{"formula": "MoI3(ads) on Mo(111)", "xc": "optB88-vdW//rev-vdW-DF2", "remark": "the same calculation in rev-vdW-DF2 missed its lab check on binding energies", "harmonic Gibbs free energy of adsorption at 10 Pa and 200 °C [eV]": -6.80, "harmonic Gibbs free energy of adsorption at 10 Pa and 300 °C [eV]": -6.50, "harmonic Gibbs free energy of adsorption at 10 Pa and 400 °C [eV]": -6.21}
{"formula": "clean a-HfO2 surface", "case": "reaction HfCl4 → HfCl3* + Cl*, simulation cell cross-section 1.19 nm²", "xc": "rev-vdW-DF2//r²SCAN+rVV10", "remark": "r2SCAN+rVV10 missed its lab check on barriers; an unconfirmed saddle; one patch of a glass that a learned potential made; other bonds change too", "apparent barrier (transition state vs. separated reactants) [eV]": -3.15}
{"formula": "coherently strained Pd film on a WSe2 monolayer", "case": "2 monolayers", "xc": "r²SCAN+rVV10", "WF [eV]": 4.94, "shortest adlayer–Se(substrate) interatomic distance, first adlayer [Å]": 2.53, "net Bader charge per atom of the first layer [e]": 0.03, "magnitude of the topmost atomic layer's Hirshfeld magnetic moment per atom (spin only) [μB]": 0.54, "top-layer ε_d relative to E_F [eV]": -1.59}
{"formula": "chlorinated α-Al2O3(0001), with 5.1 terminal Cl and 5.1 bridging OH per nm²", "case": "band of the bend of OH bonded to three Al (the lower in wavenumber of 2 such; 7 modes per cell), 1.4 nm² cell", "xc": "r²SCAN+rVV10", "remark": "not checked against measurements; less sure, as it couples to atoms that were held", "absolute IR intensity A per cell (E-field perpendicular to the surface) [km/mol]": 190}
{"formula": "CH3NCH2 adsorbed on Ir(111)", "xc": "rev-vdW-DF2", "shortest C–Ir bond length between adsorbate and surface [Å]": 2.09, "shortest N–Ir bond length between adsorbate and surface [Å]": 2.10, "adsorbate C–H bond length [Å]": 1.10, "maximum C–N bond distance in the adsorbate [Å]": 1.47}
{"formula": "gas-phase reaction Si(CH3)3(N(CH3)2) + Si(NH2)4 → Si(CH3)3(NH2) + Si(NH2)3(N(CH3)2)", "case": "second reactant: a molecular model of an amino group; surface modeled: silicon nitride", "xc": "ωB97X-D3(BJ)", "relative entropy ΔS of the singlet TS in step 2 of 2 at 298 K and 1 bar (separated reactants as zero) [J/(mol K)]": -226.9, "zero-point energy contribution to the transition-state enthalpy relative to the separated reactants (singlet pathway, step 2 of 2) [kJ mol⁻¹]": 16.5}
{"formula": "V2AlC", "sg": "P63/mmc", "case": "Si migration by the vacancy mechanism, on Al's site, paired with a vacancy of Al", "xc": "RPBE on r²SCAN geometries", "remark": "the same calculation in r2SCAN missed its lab check; diffusion in real samples may be far faster", "E_a for diffusion, equilibrium c_v, vs. bulk Al [eV]": 3.28}
{"formula": "parallel-stacked bilayer GaS in the AbbA BccB configuration", "case": "site letters run upward, cations lowercase and anions uppercase, external field D/ε0 measured along the upward surface normal, nuclei fixed", "xc": "LDA", "remark": "not checked against measurements", "calculated band gap under an applied electric field of 2 V/nm [eV]": 1.863}
{"formula": "supported Sn_4 cluster on bare β-phase Mo2N(001)", "case": "lowest-energy non-flat-lying structure", "xc": "PBEsol", "minimum Sn–Sn distance within the cluster [Å]": 2.82, "shortest bond length to surface N [Å]": 2.34, "total Bader charge of the cluster [e]": -0.07, "total Hirshfeld spin moment of the cluster [μB]": 0.0, "adhesion energy relative to the free cluster frozen in its supported geometry (positive = bound) [eV]": 8.71}
{"formula": "Si", "sg": "Fd-3m", "case": "interstitial H at the perfect screw dislocation, Burgers vector 1/2⟨110⟩, line along ⟨110⟩, core structure: glide set, reconstructed with a double period, one defect per 15.4 Å of line", "xc": "HSE06 on r²SCAN geometries", "remark": "the same calculation in r2SCAN missed its lab check", "defect–dislocation binding energy at E_F = E_V + 0.22 eV, positive for attraction [eV]": 0.78, "defect–dislocation binding energy at E_F = E_V + 0.95 eV, positive for attraction [eV]": 0.87}
{"formula": "monoclinic β-Ga2O3 (C2/m) with 4.17% of the Ga atoms replaced by Ti (1.6×10²¹ cm⁻³)", "case": "uncharged dopants in a regular array, each next to 6 oxygen atoms, r2SCAN lattice as before doping, mirror-only site symmetry, SOC ignored", "xc": "TASK on r²SCAN geometries", "remark": "not checked against measurements", "v_doped/v_undoped (conduction band velocity, supercell folding corrected, at the filling level for one electron per dopant)": 0.97, "spectral weight of the unfolded conduction band at the hypothetical E_F for n = N_dopant [%]": 95, "Ti contribution to the conduction band at the energy reached by filling it with one electron per dopant [%]": 1.8, "wavefunction weight of the undoped conduction band on the replaced atom, at the nominal Fermi level for one electron per impurity atom [%]": 2.1}
{"formula": "beta-Si3N4", "sg": "P63/m", "case": "B on Si's site next to interstitial H, in its lowest form at each charge", "xc": "HSE06", "remark": "the pair may not be bound; not checked against measurements", "relaxation volume for q = -2, E_F at the VBM [Å3]": -0.4, "V_rel (q = -2, E_F = CBM) [Å3]": -4.8, "change in formation energy per unit tensile biaxial strain in the (001) plane for charge state -2 with the Fermi level at the valence band maximum [meV/%]": -87, "lowest slope of formation energy vs. tensile strain among defect orientations, uniaxial stress along [100], charge -2, Fermi level at the valence band maximum [meV/%]": -76, "strain coefficient of the formation energy (tension positive) for uniaxial loading along [100] with free lateral relaxation, most positive over orientations, charge -2, Fermi level at E_V [meV/%]": 4}